DFT results

r²SCAN+SOC gives the VMo<sub>3</sub> (010) surface (Immm) (6.5-Å-thick slab) a theoretical band gap E<sub>g</sub> of 0.00 eV.
HSE06 predicts that the Sc<sub>3</sub>Ru<sub>3</sub>Ge<sub>2</sub>Si (10-10) surface (P-62m) (6.0-Å-thick slab) has a theoretical band gap E<sub>g</sub> of 0.00 eV.
In experiments on YbNi4P2 (P42/mnm), the band gap is 0 eV (metallic, no gap). HSE06 predicts that YbNi<sub>4</sub>P<sub>2</sub> (P4<sub>2</sub>/mnm) has a theoretical band gap E<sub>g</sub> of 0.00 eV.
HISS predicts that the BaIn<sub>3</sub>Bi (100) surface (I4mm) (4.9-Å-thick slab) has a theoretical band gap E<sub>g</sub> of 0.00 eV.
r²SCAN+SOC predicts that the Zr<sub>2</sub>Ta<sub>2</sub>WC<sub>5</sub> (100) surface (C2/m) (13.8-Å-thick slab) has a theoretical band gap E<sub>g</sub> of 0.00 eV.
HSE06 gives the (10-10) surface of PdNiIn3 (P-3m1) (7.7 Å film) a theoretical band gap E<sub>g</sub> of 0.00 eV.
r²SCAN+SOC gives the (100) surface of BaMgAg (I4/mmm) (9.4 Å film) a theoretical band gap E<sub>g</sub> of 0.00 eV.
HSE06 gives the EuHg (110) surface (Pm-3m) (8.1-Å-thick slab) a theoretical band gap E<sub>g</sub> of 0.00 eV.
HSE06 predicts that CoIn<sub>2</sub> (I4/mcm) has a theoretical band gap E<sub>g</sub> of 0.00 eV.
GGA-PBEsol predicts that Cs<sub>2</sub>ZnSnTe<sub>3</sub>Se (Cm) has a theoretical band gap E<sub>g</sub> of 0.84 eV.
HISS predicts that the Fe<sub>5</sub>Co<sub>3</sub>Pt<sub>2</sub> (110) surface (P4/mmm) (7.7-Å-thick slab) has a theoretical band gap E<sub>g</sub> of 0.00 eV.
mBJ gives Ag<sub>2</sub>CdGeS<sub>2</sub>Se<sub>2</sub> (Fmm2) a theoretical band gap E<sub>g</sub> of 1.21 eV.
HISS+SOC predicts that the Rb<sub>3</sub>CoH<sub>6</sub> (110) surface (Fm-3m) (11.9-Å-thick slab) has a theoretical band gap E<sub>g</sub> of 3.64 eV.
r²SCAN-L gives the Ir<sub>4</sub>Ni<sub>5</sub> (110) surface (I4/mmm) (11.0-Å-thick slab) a theoretical band gap E<sub>g</sub> of 0.00 eV.
GGA-PBEsol gives Y<sub>2</sub>MnSe<sub>2</sub>S<sub>2</sub> (Imma) a theoretical band gap E<sub>g</sub> of 0.45 eV.
HSE06 gives CsK<sub>2</sub>CdF<sub>5</sub> (Immm) a theoretical band gap E<sub>g</sub> of 6.42 eV.